DFT results

Task: estimate the r2SCAN+rVV10 result for Y4GeSb2As [P2/m].
Answer: calculated energy band gap 0.00 eV

Q: What does hybrid DFT (HSE06) give for Eu7Cl2F12 [P-6]?
A: The calculated energy band gap is 2.99 eV.

Task: estimate the DFT (r2SCAN) result for YRhGa5 [P4/mmm].
Answer: calculated energy band gap 0.00 eV

Task: estimate the DFT (r2SCAN) result for LaCe2Pd4Si4 [Immm].
Answer: calculated energy band gap 0.00 eV

Q: What does hybrid DFT (HSE06) give for Hg3S2 [Fdd2]?
A: The calculated energy band gap is 2.04 eV.

Task: estimate the hybrid DFT (HSE06) result for Cs2PbPuO6 [C2/m].
Answer: calculated energy band gap 1.65 eV

Task: estimate the r2SCAN+rVV10 result for C2H9N4NaO3S [P-1].
Answer: calculated energy band gap 3.66 eV

Q: What does hybrid DFT (HSE06) give for Hf2I3Br3 [P-62m]?
A: The calculated energy band gap is 0.61 eV.

Q: What does hybrid DFT (HSE06) give for RbNiRuBr6 [P312]?
A: The calculated energy band gap is 1.95 eV.

Task: estimate the hybrid DFT (HSE06) result for K4La3US8 [R-3m].
Answer: calculated energy band gap 1.13 eV

Q: What does hybrid DFT (HSE06) give for C9H8MnO8 [P-1]?
A: The calculated energy band gap is 3.55 eV.

Task: estimate the hybrid DFT (HSE06) result for CmIBr2 [C2/m].
Answer: calculated energy band gap 4.19 eV

Q: What does hybrid DFT (HSE06) give for ScTaO4 [P2_1/c]?
A: The calculated energy band gap is 4.21 eV.

Task: estimate the hybrid DFT (HSE06) result for KInZrCl6 [P-31c].
Answer: calculated energy band gap 3.08 eV

Task: estimate the r2SCAN+rVV10 result for Zr3TiSe8 [R-3m].
Answer: calculated energy band gap 0.23 eV

Task: estimate the hybrid DFT (HSE06) result for Ni4Pt [Imma].
Answer: calculated energy band gap 0.00 eV